DFT results

r²SCAN+rVV10 gives 1T-PdS2 a Drude plasma frequency of 2.35 eV, an RMS Fermi velocity of 3.60 ×10⁵ m/s, a product of resistivity and mean free path of 34.0 ×10⁻¹⁶ Ω m², a lowest Drude plasma frequency of 2.35 eV, a ħω_p (max) of 2.36 eV and a resistivity scaling figure of merit ρλ for the best axis of 32.6 ×10⁻¹⁶ Ω m².